DFT results

Ba$_3$Cu$_2$O$_5$ (space group Cm) / r2SCAN meta-GGA / theoretical energy gap 1.10 eV
IrZn4C3 (space group R-3m) / r2SCAN meta-GGA / enthalpy of formation 0.86 eV/atom
CaSiO$_3$ (space group R$\bar{3}$) / HSE06 hybrid DFT / theoretical energy gap 7.65 eV
ZnCr$_5$N$_4$ (space group Cmcm) / r2SCAN meta-GGA / crystallographic density D$_x$ 6.28 g/cm^3 / energy above the convex hull of competing phases 42 meV/atom / cohesive energy 4.47 eV/atom / DOS at E$_F$ 0.22 per eV per atom